Computed values

When ErPtAl (101) in #62 (terminated by ErPt over Er) is calculated with r2SCAN meta-GGA, the γ_surf is 1.44 J/m^2.
We ran r2SCAN meta-GGA on the (100) surface of C15 GdFe2 in Fd-3m (ending in half a plane of Gd over 2 Fe) and found that its γ_surf is 1.52 J/m^2.
When Bi2B8O15 (001) in #2 (terminated by O over BiB2O3) is calculated with r2SCAN meta-GGA, the γ_surf is 0.59 J/m^2.
When CaAuAs (10-12) in #194 (terminated by AuAs over 2 Ca) is calculated with r2SCAN meta-GGA, the γ_surf is 0.73 J/m^2.
We ran r2SCAN meta-GGA on Heusler Pd2MnIn (110) (terminated by Pd2MnIn over Pd2MnIn) and found that its γ_surf is 1.20 J/m^2.
We ran r2SCAN meta-GGA on GdRu2Ge2 (103) in #139 (terminated by Ru over Ge) and found that its γ_surf is 1.51 J/m^2.
When Cs3AsSe4 (011) in #62 (terminated by half a plane of Se over Se) is calculated with r²SCAN+rVV10, the γ_surf is 0.29 J/m^2.
When the (31-1) surface of Ca2Hf3O8 in C2/m (ending in O over O and HfO) is calculated with r2SCAN meta-GGA, the γ_surf is 0.98 J/m^2.
We ran r2SCAN meta-GGA on the (001) surface of HoRh2Ge2 in I4/mmm (ending in half a plane of Ho over Ge) and found that its γ_surf is 1.33 J/m^2.
When the (120) surface of KVO3 in Pbcm (ending in O over O and O) is calculated with r2SCAN meta-GGA, the γ_surf is 0.27 J/m^2.
When Ba2Sn3O8 (31-1) in #12 (terminated by O over O and Sn) is calculated with r2SCAN meta-GGA, the γ_surf is 0.73 J/m^2.
We ran r2SCAN meta-GGA on the (010) surface of Na2CrO4 in Cmcm (ending in half a plane of O over Na) and found that its γ_surf is 0.33 J/m^2.